First-principles data

Cr4ZrHfN6 (P3m1), at the lattice parameters of HfZrTi4N6 by DFT-PBE (remark: doubtful) -> DOS near EF (about ±0.4 eV) 0.878 states/eV per atom
Be2Y2MnO7 (P-421m) by PBE+U -> maximum site-projected spin moment 2.980 μB
HfCaRb2Se4 (C2/m), uniaxial strain ε = +2.4% along [100] by DFT-PBE -> theoretical band-gap energy 0.97 eV
cesium silver bismuth bromide double perovskite by DFT-PBE -> average volume per atom 37.7 Å³ per atom